Simulation summary

zinc-blende InP (space group F-43m), Al-for-In substitution (Al_In), defect conc. 1E20/cm³, charge 0 / PBEsol (partly with r²SCAN force constants) + T-matrix and Boltzmann transport (remark: the same calculation in r2SCAN missed its lab check) / mode-averaged phonon-defect scattering rate at ν = 0.5 THz: 0.040 ns⁻¹ / mode-averaged phonon-defect scattering rate at ν = 1 THz: 0.86 ns⁻¹ / mode-averaged phonon-defect scattering rate at ν = 1.5 THz: 7.1 ns⁻¹ / mode-averaged phonon-defect scattering rate at ν = 2 THz: 31 ns⁻¹ / mode-averaged phonon-defect scattering rate at ν = 3 THz: 210 ns⁻¹
monoclinic HfO2 (space group P21/c), H–W defect pair (H_i–W_Hf), minimum-energy configuration at every charge state / r2SCAN meta-GGA (remark: the supercell may bias an open shell's anisotropy; not checked against measurements) / minimum principal component of the elastic dipole tensor, charge state +1, Fermi level at the valence band maximum (positive for expansion): -4.0 eV / middle principal elastic dipole moment at charge +1, Fermi level at VBM (sign convention: positive expands the crystal): -2.1 eV / maximum eigenvalue of the elastic dipole tensor Pij for q = +1 and EF = E_VBM (positive = expansive): 1.1 eV
reaction Ti(N(CH3)2)2Cl2* + H* → Ti(N(CH3)2)Cl2* + HN(CH3)2* on N/Ti-terminated TiN(100) / r²SCAN+rVV10//rev-vdW-DF2 (remark: this method puts whole depositions too far uphill) / ΔEr (each adsorbed species calculated separately): 0.75 eV
m-ZrO2(-111) hydroxylated with 4.5 bridging OH nm⁻², bis(ethylbenzene)molybdenum adsorbed, supercell area of 1.33 nm² / r²SCAN+rVV10 (remark: not checked against measurements) / molecular adsorption energy (negative if bound): -1.19 eV
InGaZnO4 in the amorphous phase, In atom (bonded to 6 O; 3.64 Å from the defect) at an O vacancy (charge +2; the missing O was bonded to 2 In, 1 Ga and 1 Zn; nearest metals In at 2.3 Å, In at 2.3 Å, Zn at 2.5 Å, Ga at 2.9 Å and Ga at 3.2 Å) / HSE06 on r²SCAN geometries (remark: such values missed their lab check, which had only other elements; a learned potential made the glass) / ¹¹⁵In NMR quadrupolar coupling parameter C_Q: 85 MHz
YAG (Y3Al5O12), Na-for-Al substitution (Na_Al), substitutional site 16a, coordination number 6 with O ligands, mean bond length at the site 1.92 Å / HSE06 hybrid DFT (remark: a charge may not be stable; the host's gap may be too narrow) / transition level ε(0/-2) measured from the VBM: 1.30 eV / transition level ε(0/-2) measured down from the CBM: 4.99 eV
amorphous In-Ga-Zn oxide (In:Ga:Zn = 2:1:1), Ga atom (neighbours O at 1.82, 1.88 and 1.88 Å; H at 1.64 Å; nearest metal Zn at 3.06 Å; 1.64 Å from the defect) at an O vacancy holding one H (charge +1; as H on metal; the missing O was bonded to 1 In, 1 Ga and 1 Zn; nearest metals Ga at 1.7 Å, Zn at 2.1 Å, In at 2.1 Å, In at 3.6 Å and In at 3.8 Å) / r2SCAN meta-GGA (remark: not checked against measurements; a learned potential made the glass; without the cell's charged background, about 0.2 eV higher per unit of positive charge; with the core hole its sign may differ) / initial-state ΔBE(Ga 1s) vs. the Ga mean in the defect-free film: 0.37 eV / change in the atom's initial-state Ga 1s binding energy on introducing the defect: 0.68 eV
nitrogen vacancy (V_N) in the vicinity of the Si4O5N2/Si(001) interface, 0.6 Å deep on the Si side of interface 1, 3 Si bonds at the site / r2SCAN meta-GGA (remark: one site in one model; shallow levels aren't counted; the carrier is trapped on other atoms nearby) / stable charge state at the Si VBM: 0.00 e / defect charge state with the Fermi level at the Si conduction band edge: -1 e
bare Ru(0001) versus amorphous SiO2 with 4.1 OH per nm², initial uptake of tricarbonyl(trimethylenemethane)ruthenium after the inhibitor benzaldehyde (100 Pa; a full layer wherever it stays), precursor at 10 Pa / transition-state theory on r²SCAN+rVV10 (no better than guessing on published processes) (remark: this method missed its lab check on sticking probabilities; first steps on ideal surfaces, not a film's selectivity; one patch of a glass that a learned potential made; the reference surface relaxed to a lower form; the slab has a lower form; this approach missed its lab check on selectivity; uptake on Ru(0001) may be too high) / log10 of the uptake rate ratio of Ru(0001) to SiO2 at 150 °C: -9.9
isolated K⁰–Re⁰ atom pair, lowest electronic state found, relative to the separated-atom limit / scalar-relativistic MP2 (remark: not checked against measurements; lacks spin-orbit coupling, which matters here) / interaction energy at a separation of 1.6 Å: 11.72 eV / interaction energy at a separation of 1.8 Å: 5.791 eV / interaction energy at a separation of 2 Å: 3.437 eV / interaction energy at a separation of 2.2 Å: 2.057 eV
amorphous In-Zn-O with In:Zn = 5:1, O atom (bonded to 3 In and 1 Zn at 1.92 to 2.23 Å), pristine structure from quench run 2 / LAK on r²SCAN geometries (remark: such values missed their lab check; a learned potential made the glass) / ¹⁷O quadrupolar coupling constant C_Q: -1.60 MHz
β-Si3N4 (space group P63/m), Mn on Si's site, net spin 4 μB at charge -1 and 5 μB at charge -2 / HISS (remark: such values missed their lab check) / vertical PL energy, conduction band electron captured by the defect at q = -1: 2.60 eV / E_abs for electron photoemission to the conduction band from q = -2 (vertical): 4.39 eV / vertical emission energy for radiative capture of a hole by the defect in charge state -2: 2.23 eV / vertical optical ionization energy, hole to the valence band, initial charge state -1: 4.03 eV
4H-SiC, native Si interstitial (Si_i), N↑ − N↓ equivalent to 1 μB at q = +1 and 0 μB at q = 0 / r2SCAN meta-GGA (remark: a lower state was found; one charge is never the lowest (negative U)) / mass-weighted lattice relaxation ΔQ between the +1 and 0 charge states: 0.89 amu^½ Å / ΔR_max between charge states +1 and 0: 0.07 Å
Σ17(410)[001] STGB in bcc Mo / r2SCAN meta-GGA (remark: not checked against measurements) / work of separation: 4.69 J m-2
amorphous mixed oxide of indium, gallium and zinc in the atomic proportions 1:3:6, O atom (bonded to 1 Ga and 3 Zn; 3.02 Å from the defect) at interstitial H (charge -1; as H on metal; nearest metals Zn at 1.6 Å, Zn at 1.6 Å, In at 2.7 Å, Zn at 3.1 Å and Zn at 3.2 Å) / LAK on r²SCAN geometries (remark: such values missed their lab check; a learned potential made the glass; usually not the lowest form at this charge; includes a lasting rearrangement of the glass) / ¹⁷O quadrupolar coupling constant C_Q: 3.07 MHz
AlMe3 adsorbed on bare RuO2(110), associative (non-dissociative) adsorption at 0.85 nm⁻² / r²SCAN+rVV10 (remark: the slab's magnetism is unchecked; the slab's magnetism is probably much exaggerated; at best metastable, as a reacted form is lower in r2SCAN+rVV10) / total Bader charge summed over the adsorbate atoms, net of nuclear charge: 0.63 e / Φ(with adsorbate) − Φ(without adsorbate): -0.37 eV / adsorbate spin magnetic moment from Hirshfeld partitioning (absolute value): 0.02 μ_B
H-passivated Si(100)-2×1 surface made up of H–Si–Si–H dimers, gain peak (mostly the rock of CH3 bonded to N; the lower in wavenumber of 2 such) in the infrared difference spectrum (after less before, reacting groups only, field normal to the surface, 20 cm-1 line width) of the step Si-H* + HfCp(NMe2)3 → Si-Hf(C5H5)(NMe2)2* + HNMe2, simulation cell of 1.2 nm² / r²SCAN+rVV10 (remark: the product may have lower forms) / ω_harm: 1076 cm⁻¹
Mn guest atoms at the symmetric (10-13)[1-210] tilt boundary of hcp Ru, Ru-site substitution, solute areal density 1.5 nm⁻² / LDA + Landauer transport (remark: the same calculation in r2SCAN missed its lab check on pure metals' clean boundaries; the functionals differ widely on the added resistance; what a magnetic solute adds depends strongly on the functional; may not be converged) / RA of the spin-up channel alone: 0.652 fΩ m² / AR_↓: 0.687 fΩ m²
zinc-blende AlSb, Mo interstitial (Mo_i) / DD-RSH-CAM (remark: a lower state may be missing; this method missed its lab check on levels) / zero-phonon line energy E_ZPL for capture of an electron by the defect with charge +1: 1.20 eV / relaxation energy for electron capture in charge state +1: 0.14 eV / avg. phonon energy (e⁻ capture at q = +1): 31 meV / HR factor S, lower limit (e⁻ capture, charge state +1): 4.5 / classical electron capture barrier for charge state +1: 2.07 eV / photoluminescence peak energy for radiative recombination of a conduction-band electron with the defect in charge state +1: 1.06 eV
Σ55 (9-52)[11-2] symmetric tilt grain boundary in fcc Cu / r2SCAN meta-GGA (remark: not checked against measurements; may depend on the cell's size) / work of separation: 2.95 J m-2
short-circuited metal-ferroelectric-metal capacitor of P4mm BaTiO3(001) with SrO-terminated SrRuO3(001) as the metal, 17 cation layers, TiO2-terminated, -0.6% biaxial strain, cubic perovskite SrRuO3 strained to match the film, abrupt interfaces, single domain / TASK on r²SCAN+rVV10 geometries (remark: not checked against measurements; sensitive to spin) / out-of-plane internal field E_int in the film (positive if parallel to the polarization): -3.1 MV/cm
aluminum (110) surface, bare before adsorption, with 17.8 × 10¹⁴ Cl atoms/cm² adsorbed, reaction 1/2 Cl2(g) → Cl(surface), cell area 0.90 nm² / rev-vdW-DF2//r²SCAN+rVV10 (remark: r2SCAN+rVV10 missed its lab check; a rebuilt layer, which a real surface needn't reach) / avg. reaction energy, zero to current coverage: -2.20 eV / mean energy change of the reaction on going from 13.3 nm⁻² to this coverage: -2.08 eV
amorphous SiO2 with 4.1 OH per nm², TiCl4 adsorbed on a full inhibitor layer of acetic acid (bound by AcOH + OH* → C2H3O2* + H2O; 3.4 per nm²), 1.45 nm² cell / transition-state theory on rev-vdW-DF2//r²SCAN+rVV10 (remark: not checked against measurements; one patch of a glass that a learned potential made; the slab has a lower form; with estimated vibrations) / Arrhenius activation energy Ea,des for desorption of the intact molecule, T = 250 °C: 0.64 eV / lg(k_des/s⁻¹), molecular desorption, T = 150 °C: 9.9 / lg(k_des/s⁻¹), molecular desorption, T = 250 °C: 11.4 / lg(k_des/s⁻¹), molecular desorption, T = 350 °C: 12.4
single Ti atom on free-standing graphene with a single C vacancy (biaxial tension, 6%), TS for passing through the sheet / r²SCAN+rVV10 / out-of-plane distance from the center plane of the sheet: 0.00 Å / QB(Ti): 1.81 e / Hirshfeld spin population of Ti, N↑ − N↓: 0.00 μ_B / total magnetic moment: 0 μ_B / nearest-neighbour Ti–C distance: 1.87 Å / energy penalty for distorting the sheet: 0.52 eV